At the DFT-r2SCAN level, SrYAgSe2S (Cmcm) (at 600 K) shows a lattice thermal conductivity (a) of 1.1 W/(m K), a lattice thermal conductivity (b) of 0.56 W/(m K) and a lattice thermal conductivity (c) of 0.71 W/(m K).